Simulation summary

BaFe2PAs (I4mm)
functional: SevenNet-l3i5 (machine-learned potential)
K0: 74 GPa

Sb2S2BrI (Pmn2_1)
functional: PBE+D3(BJ)
K0: 23 GPa

ordered Sn0.5Si0.5O2 (C2)
functional: SevenNet-0 (machine-learned potential)
K0: 31 GPa

ordered TaAs0.5P0.5 (Pc)
functional: PET-OMat-S (machine-learned potential)
K0: 190 GPa

Sc4O3Se2S (C2)
functional: DFT-PBE
K0: 104 GPa

ordered Al0.5In0.5N (P-4m2)
functional: vdW-DF-C09
K0: 157 GPa

GaAl2B5N8 (Pm)
functional: DFT-PBEsol
K0: 276 GPa

Ti5C2N3 (C2/m)
functional: PET-OMAD-S (machine-learned potential)
K0: 263 GPa

ScInGa2O6 (P-3m1)
functional: DFT-PBEsol
K0: 192 GPa

Zr2Sc4VTe2 (Amm2)
functional: PET-MAD-S 1.6 (machine-learned potential)
K0: 70 GPa

Al2Ga2PAs2Sb (P2)
functional: DFT-PBEsol
K0: 68 GPa

Ga3PAsSb (Imm2)
functional: DFT (LDA)
K0: 71 GPa

HfTaNbC3 (P3m1)
functional: DFT-PBEsol
K0: 304 GPa

Y2ScNbO7 (Cm)
functional: MACE-MPA-0 (machine-learned potential)
K0: 102 GPa

In2GaPAs2 (P3m1)
functional: DFT-PBE
K0: 55 GPa

WMo3Pt2Ag2 (Pm)
functional: SevenNet-0 (machine-learned potential)
K0: 188 GPa